Formula; Symmetry; Functional; Result
hexagonal PbYb2; P63/mmc, #194; DFT (r2SCAN); "Yb 5d orbital occupancy per atom 1.6; barycentre of the filled part of the Yb 5d band referenced to the Fermi energy -2.70 eV; Yb 4f orbital occupancy per atom 13.8; barycentre of the filled part of the Yb 4f band referenced to the Fermi energy -0.27 eV; Pb 6s orbital occupancy per atom 1.3; barycentre of the filled part of the Pb 6s band referenced to the Fermi energy -8.84 eV"
monoclinic WBaF7; P21/m, #11; r2SCAN+U; "Curie temperature 0.69 K; mean-field transition temperature T_MF 1.0 K; Curie–Weiss temperature 1.0 K; magnon band width 1.1 meV; stiffness constant D in the magnon dispersion E = Dq² 1.9 meV Å²; micromagnetic exchange constant 0.01 pJ/m"